{"formula": "Pb1 Se2 Sn1", "case": "2D form, bilayer, one layer rotated by 180°, Pb directly above Se", "xc": "r2SCAN+rVV10", "density of states within about 0.2 eV of the Fermi level [states/eV per atom]": 0.252, "binding energy of the two layers [J/m²]": 0.287}